First-principles data

According to PBE, MoCrB₈ in C2/m has a density of states N(E) averaged over approximately EF ± 0.2 eV of 0.107 states/eV per atom.